Calculated properties

Q: What does HSE give for Au3V(100) surface (space group P4/nmm, No. 129) (7.8-Å-thick slab)?
A: The electronic density of states near the Fermi level (within about 0.2 eV) is 0.390 states/eV per atom.